First-principles data

Nb₃N [Pnma, #62], (0 0 1) surface plane / DFT (r2SCAN) / work function: 3.55 eV
Ag8Se [I4/mmm] / hybrid DFT (HSE06) / energy of formation: -0.01 eV/atom